Computed values

Al2Ir [C2/m, #12] | OFR2 (remark: doubtful: it includes the strain energy of another functional's geometry) | formation energy: -0.56 eV per atom
ZrSe2I2 [C2/m], +2% biaxial strain in the (001) plane, other dimensions held | r2SCAN+D3(BJ) | computed band gap: 1.42 eV
MgCd2HgSe4 [Amm2] | WC (remark: doubtful: it includes the strain energy of another functional's geometry) | formation energy: -0.64 eV per atom
WMoRu3Ir3 [Amm2, #38] | TM | formation energy: -0.27 eV per atom
LuLiO2 [P63/mmc, #194] | mBEEF | computed smallest direct gap: 3.761 eV
Ca2Cu3 [Immm] | PET-OMat-S (machine-learned potential) | volume: 20.1 Å³ per atom
Sc2ZrGaC [P4/mmm], on the lattice of Sc2TiGaC | PBEsol | density of states within about 0.2 eV of the Fermi level: 0.381 states/eV per atom
orthorhombic SrCuO2, at 7.5 GPa | PBEsol | density of states within about 0.2 eV of the Fermi level: 0.166 states/eV per atom
Ba4PbO5 [I4, #79], +3% equibiaxial strain in (001), other strain components zero | r2SCAN | computed band gap: 2.90 eV
H3F2 [P1, #1] | rSCAN | computed smallest direct gap: 9.368 eV
CaZn2SO6 [R-3, #148] | PBEsol | formation energy: -1.59 eV per atom
W3Mo [R-3m, #166] | revTPSS | computed band gap: 0.00 eV
La2Zn3Ge [Pmm2, #25] | r2SCAN+SOC | formation energy: -0.57 eV per atom
NbIrPb [F-43m, #216] | WC | electron effective mass: 0.24 electron masses
W3Si2 [P4/mbm, #127] | rMS-RPBEl | volume: 14.3 Å³ per atom
In2PAs [R-3m, #166] | PBEsol (remark: doubtful: two programs disagree under PBEsol) | lattice thermal conductivity across the c axis at 300 K: 14.30 W/(m K)